Simulation summary

Within r²SCAN, Ca$_{2}$YPt$_{9}$ [#12] is found to have a mean density of states in a window of roughly ±0.4 eV centred on E$_{F}$ of 0.584 states/eV per atom.

A neutral Hf-site vacancy (V$_\text{Hf}$) (next to 3 S, 2 Se and 1 Te) in Hf$_{3}$S$_{2}$SeTe$_{3}$ [#8] (cell size N$_{atoms}$ = 27) was studied in r²SCAN (remark: doubtful: the cell, or its vacuum, may be too small for this result), where its mean density of states in a window of roughly ±0.4 eV centred on E$_{F}$ equals 0.038 states/eV per atom.

Neutral Sc on the Rh site (Sc$_\text{Rh}$) (14-fold site) in Sc$_{3}$Rh$_{4}$Cu [#166] (cell size N$_{atoms}$ = 32) was studied in r²SCAN, where its mean density of states in a window of roughly ±0.4 eV centred on E$_{F}$ equals 0.408 states/eV per atom.

Neutral Hf on the Te site (Hf$_\text{Te}$) in Hf$_{3}$Te [#1] (cell size N$_{atoms}$ = 32) was studied in HSE12s, where its mean density of states in a window of roughly ±0.4 eV centred on E$_{F}$ equals 0.548 states/eV per atom.

Within HSE, a neutral In-site vacancy (V$_\text{In}$) (14-fold site) in Rh$_{2}$In$_{5}$ [#12] (cell size N$_{atoms}$ = 28) is found to have a mean density of states in a window of roughly ±0.4 eV centred on E$_{F}$ of 0.262 states/eV per atom.

Within GGA-PBEsol, Y$_{2}$FeZnC [#123] is found to have a mean density of states in a window of roughly ±0.4 eV centred on E$_{F}$ of 0.486 states/eV per atom.

Sc$_{2}$Rh$_{4}$ZnAgB [#107] was studied in HSE, where its mean density of states in a window of roughly ±0.4 eV centred on E$_{F}$ equals 0.166 states/eV per atom, its Voigt–Reuss–Hill shear modulus equals 55.35 GPa, its polycrystalline Young's modulus (Hill) equals 149.2 GPa, its highest phonon frequency at q = 0 for the cell used in the calculation equals 605.7 cm^-1, its mixing energy relative to Sc$_{2}$Rh$_{4}$Zn$_{2}$B and Sc$_{2}$Rh$_{4}$Ag$_{2}$B in the I4/mmm structure equals -12.19 meV/atom and its ν (Hill average) equals 0.348.

Within r²SCAN, a neutral Sb-on-Sr antisite (site 1 of 2) in Sr8BiSb5 [I-4] (28-atom cell) is found to have a mean density of states in a window of roughly ±0.4 eV centred on E$_{F}$ of 0.563 states/eV per atom.

Within OFR2, the neutral C interstitial (C$_\text{i}$) in YNi$_{2}$Ga [#194] (cell size N$_{atoms}$ = 32) is found to have a mean density of states in a window of roughly ±0.4 eV centred on E$_{F}$ of 0.609 states/eV per atom.

Within SG4, neutral Y on the Pb site (Y$_\text{Pb}$) in Y$_{5}$NiPb$_{3}$ [#193] (cell size N$_{atoms}$ = 36) is found to have a mean density of states in a window of roughly ±0.4 eV centred on E$_{F}$ of 0.826 states/eV per atom.

Substitutional In on the Ga site (In$_\text{Ga}$) in Sc$_{3}$GaO [#194] (on 1 of 6 sublattice sites) was studied in r²SCAN+SOC, where its mean density of states in a window of roughly ±0.4 eV centred on E$_{F}$ equals 0.779 states/eV per atom.

Neutral Ag on the Mo site (Ag$_\text{Mo}$) in Nb$_{3}$Mo$_{3}$AgAl [#146] (cell size N$_{atoms}$ = 32) was studied in r²SCAN, where its mean density of states in a window of roughly ±0.4 eV centred on E$_{F}$ equals 0.866 states/eV per atom.

Within r²SCAN+rVV10, Rh$_{4}$Cu$_{5}$ [#139] is found to have a mean density of states in a window of roughly ±0.4 eV centred on E$_{F}$ of 1.041 states/eV per atom.

Within BEEF-vdW, a neutral Ir-site vacancy (V$_\text{Ir}$) (next to 4 Cu and 8 Ir) in Ir$_{3}$Cu [#12] (cell size N$_{atoms}$ = 36) is found to have a mean density of states in a window of roughly ±0.4 eV centred on E$_{F}$ of 1.002 states/eV per atom.

Within GGA-PBEsol, substitutional Co on the Ru site (Co$_\text{Ru}$) in L12 NbRu$_{3}$ [#221] (with 16.7% cobalt) is found to have a mean density of states in a window of roughly ±0.4 eV centred on E$_{F}$ of 1.103 states/eV per atom.

Within GGA-PBEsol, As substituting for Bi in Sc5SnBi4 [I4/m] (1 in 12) is found to have a mean density of states in a window of roughly ±0.4 eV centred on E$_{F}$ of 0.362 states/eV per atom.

Within LDA, PtBi2Se [R-3m] is found to have a mean density of states in a window of roughly ±0.4 eV centred on E$_{F}$ of 0.484 states/eV per atom.

Within r²SCAN, In substituting for Ti in ZrTiSeTe3 [Pm] (1 in 4) is found to have a mean density of states in a window of roughly ±0.4 eV centred on E$_{F}$ of 0.281 states/eV per atom.

Substitutional Ta on the Pt site (Ta$_\text{Pt}$) in L12-ordered CoPt$_{3}$ (on 1 of 24 sublattice sites) was studied in HSE, where its mean density of states in a window of roughly ±0.4 eV centred on E$_{F}$ equals 0.470 states/eV per atom, its spin polarization near the Fermi level equals -5.65 % and its largest atomic spin magnetic moment equals 2.516 Bohr magnetons.

Zn2SbNi3O8 [R-3m] was studied in GGA-PBEsol (remark: not the ground state), where its mean density of states in a window of roughly ±0.4 eV centred on E$_{F}$ equals 0.237 states/eV per atom, its spin polarization near the Fermi level equals 80.59 % and its largest atomic spin magnetic moment equals 1.288 Bohr magnetons.

A neutral Y-site vacancy (V$_\text{Y}$) in YAlSi [#157] (cell size N$_{atoms}$ = 54) was studied in HSE, where its mean density of states in a window of roughly ±0.4 eV centred on E$_{F}$ equals 0.340 states/eV per atom.

Substitutional Sb on the Sn site (Sb$_\text{Sn}$) in Pt$_{7}$Sn [#225] (on 1 of 4 sublattice sites) was studied in vdW-DF2, where its mean density of states in a window of roughly ±0.4 eV centred on E$_{F}$ equals 1.156 states/eV per atom.

Substitutional Cd on the Zn site (Cd$_\text{Zn}$) (site 1 of 3) in Ca$_{2}$Au$_{3}$Zn$_{4}$Al [#21] (on 1 of 12 sublattice sites) was studied in HSE, where its mean density of states in a window of roughly ±0.4 eV centred on E$_{F}$ equals 0.353 states/eV per atom.

A neutral Zn-site vacancy (V$_\text{Zn}$) in Pt$_{9}$Zn$_{2}$Sn [#123] (cell size N$_{atoms}$ = 24) was studied in r²SCAN, where its mean density of states in a window of roughly ±0.4 eV centred on E$_{F}$ equals 0.712 states/eV per atom.

Substitutional Pd on the Ru site (Pd$_\text{Ru}$) (next to 3 Al, 1 Co, 7 Cu and 3 Ru) in Ru$_{2}$CoCu$_{4}$Al [#160] (on 1 of 8 sublattice sites) was studied in r²SCAN, where its mean density of states in a window of roughly ±0.4 eV centred on E$_{F}$ equals 0.500 states/eV per atom, its spin polarization near the Fermi level equals -11.28 %, its net μ$_{spin}$ per cell equals 13.09 Bohr magnetons and its largest atomic spin magnetic moment equals 2.114 Bohr magnetons.

Substitutional Sc on the Ta site (Sc$_\text{Ta}$) (site 1 of 2) in 4Hc-tantalum(IV) selenide [#186] (on 1 of 12 sublattice sites) was studied in r²SCAN+rVV10, where its mean density of states in a window of roughly ±0.4 eV centred on E$_{F}$ equals 0.614 states/eV per atom.

Substitutional Bi on the Zr site (Bi$_\text{Zr}$) (6-fold site) in Zr$_{3}$AlC$_{2}$ MAX phase (on 1 of 18 sublattice sites) was studied in r²SCAN-L, where its mean density of states in a window of roughly ±0.4 eV centred on E$_{F}$ equals 0.315 states/eV per atom.

Substitutional S on the N site (S$_\text{N}$) in InAl$_{2}$NAs$_{2}$ [#8] (on 1 of 6 sublattice sites) was studied in r²SCAN+rVV10, where its mean density of states in a window of roughly ±0.4 eV centred on E$_{F}$ equals 0.092 states/eV per atom.

A neutral Ir vacancy (site 4 of 5) in Hf3TiIr12 [P4/mmm] (32-atom cell) was studied in r²SCAN+SOC, where its mean density of states in a window of roughly ±0.4 eV centred on E$_{F}$ equals 0.755 states/eV per atom.

Within GGA-PBEsol, Ti3TaC [C2/m] is found to have a mean density of states in a window of roughly ±0.4 eV centred on E$_{F}$ of 0.973 states/eV per atom.

Within r²SCAN+rVV10, a neutral Mg-site vacancy (v$_\text{Mg}$) (site 1 of 3) in Mg$_{6}$VCrO$_{8}$ [#123] (cell size N$_{atoms}$ = 32) is found to have a mean density of states in a window of roughly ±0.4 eV centred on E$_{F}$ of 0.144 states/eV per atom, a spin polarization near the Fermi level of -45.14 %, a net μ$_{spin}$ per cell of 1.011 Bohr magnetons and a largest atomic spin magnetic moment of 2.814 Bohr magnetons.

Ti substituting for V in VRh3 [Pm-3m] (1 in 8) was studied in HSE, where its mean density of states in a window of roughly ±0.4 eV centred on E$_{F}$ equals 0.423 states/eV per atom.